{"compound": "bare (110) face of tungsten", "system": "reaction Ru(EtCp)2 → C14H17Ru* + H* (by C-H scission; Ru(EtCp)2 = bis(ethylcyclopentadienyl)ruthenium) at a full inhibitor layer of aniline (bound by aniline → C6H6N* + ½ H2; 2.7 per nm²), 10 Pa gas pressure, 1.48 nm² cell", "method": "transition-state theory on r²SCAN+rVV10", "remark": "not checked against measurements; assumes that the H is carried off; the inhibitors move aside, over an unknown barrier; with estimated vibrations", "log10 of the net rate per site in s⁻¹, ignoring competing reactions (150 °C)": -3.5, "log10 of the net rate per site in s⁻¹, ignoring competing reactions (250 °C)": -3.2, "log10 of the net rate per site in s⁻¹, ignoring competing reactions (350 °C)": -2.9}
{"compound": "a-Al2O3 (7.2 OH/nm²)", "system": "Mo(CO)6 adsorbed on a full inhibitor layer of butyltrihydroxysilane (bound by Si(nBu)(OH)3 + OH* → SiC4H11O3* + H2O; 3.6 per nm²), 1.11 nm² periodic slab model", "method": "r²SCAN+rVV10", "remark": "not checked against measurements; one patch of a glass that a learned potential made; the reference layer relaxed to a lower form; the slab has a lower form", "molecular adsorption energy (negative if bound) [eV]": -0.52}
{"compound": "bare (111) face of copper", "system": "reaction [C4H7O2]* + HfCl4 → Cl* + [C4H7O2]HfCl3* at a full inhibitor layer of butanoic acid (bound by nPrCOOH → C4H7O2* + ½ H2; 6.1 per nm²), less one molecule per cell,, 1.48 nm² periodic slab model", "method": "rev-vdW-DF2//r²SCAN+rVV10", "remark": "not checked against measurements; the top may be a constrained point on the way into the layer", "transition-state energy (relative to the separated reactants) [eV]": 0.82}
{"compound": "bare (0001) face of ruthenium", "system": "reaction CCTBA → C12H9Co2O6* + H* (by C-H scission; CCTBA = dicobalt hexacarbonyl tert-butylacetylene) at a full inhibitor layer of (dimethylamino)trimethylsilane (bound by SiMe3(NMe2) → SiC5H14N* + ½ H2; 1.9 per nm²), less one molecule per cell,, 10 Pa gas pressure, 1.57 nm² cell", "method": "transition-state theory on rev-vdW-DF2//r²SCAN+rVV10", "remark": "not checked against measurements; an unconfirmed saddle; with estimated vibrations", "log10 of the net rate per site in s⁻¹, ignoring competing reactions (150 °C)": 4.1, "log10 of the net rate per site in s⁻¹, ignoring competing reactions (250 °C)": 4.1, "log10 of the net rate per site in s⁻¹, ignoring competing reactions (350 °C)": 4.0}
{"compound": "bare (111) face of platinum", "system": "(ethylcyclopentadienyl)(pyrrolyl)ruthenium adsorbed, 1.07 nm² periodic slab model", "method": "RPBE//r²SCAN+rVV10", "remark": "not checked against measurements; a lower, reacted state exists; its electronic state is in doubt", "molecular adsorption energy (negative if bound) [eV]": -0.19}
{"compound": "(2×1)-O/Mo(110) with 1/2 ML of O at 3-fold sites", "system": "reaction RuCp2 → C10H9Ru* + H* (by C-H scission, with the H going to the surface's O; RuCp2 = bis(cyclopentadienyl)ruthenium), 10 Pa gas pressure, 1.12 nm² cell", "method": "transition-state theory on optB88-vdW//r²SCAN+rVV10", "remark": "r2SCAN+rVV10 missed its lab check on sticking probabilities; the product can fall back, so it assumes a further step that takes 1 s; with estimated vibrations", "log10 of the net rate per site in s⁻¹, ignoring competing reactions (150 °C)": -7.5, "log10 of the net rate per site in s⁻¹, ignoring competing reactions (250 °C)": -8.6, "log10 of the net rate per site in s⁻¹, ignoring competing reactions (350 °C)": -9.3, "log10 of the net rate per site in s⁻¹, ignoring competing reactions (450 °C)": -9.8}
{"compound": "a-InGaZnO4 (6.9 OH/nm²)", "system": "tetrakis(ethylmethylamido)hafnium adsorbed, 10 Pa gas pressure, 2.33 nm² cell", "method": "transition-state theory on HSE06-D3(BJ)//r²SCAN+rVV10", "remark": "not checked against measurements; includes a rearrangement of the surface; one patch of a glass that a learned potential made; the adsorbed molecule has a nearly broken bond; the slab has a lower form", "log10 of the equilibrium fractional coverage by the intact molecule, ignoring reactions (250 °C)": 0.0}
{"compound": "clean tungsten-terminated WC(0001)", "system": "reaction HfCp(NMe2)3 → Hf(C5H5)(NMe2)2* + NMe2* (HfCp(NMe2)3 = (cyclopentadienyl)tris(dimethylamido)hafnium), 10 Pa gas pressure, 0.88 nm² cell", "method": "transition-state theory on optB88-vdW//r²SCAN+rVV10", "remark": "r2SCAN+rVV10 missed its lab check on sticking probabilities; crowded by its periodic images; the product can fall back, so it assumes a further step that takes 1 s; with estimated vibrations", "log10 of the net rate per site in s⁻¹, ignoring competing reactions (150 °C)": -9.4, "log10 of the net rate per site in s⁻¹, ignoring competing reactions (250 °C)": -7.7, "log10 of the net rate per site in s⁻¹, ignoring competing reactions (350 °C)": -6.6, "log10 of the net rate per site in s⁻¹, ignoring competing reactions (450 °C)": -5.8}